{"formula": "cubic IrSi", "sg": "Pm-3m", "xc": "PBEsol", "remark": "without LO-TO splitting", "top zone-centre optical mode [cm^-1]": 190}
{"formula": "Ti2AlN MAX phase", "case": "+1% biaxial strain parallel to (10-10), zero out-of-plane strain", "xc": "r2SCAN", "density of states within about 0.2 eV of the Fermi energy [states/eV per atom]": 0.459}
{"formula": "rhombohedral Al3Nb3N8", "sg": "R-3m", "xc": "optB88-vdW", "harmonic mean of the directional hole effective masses [m_0]": 0.588}
{"formula": "monoclinic VPO5", "sg": "C2/m", "xc": "PBEsol", "calculated min. direct gap [eV]": 1.971}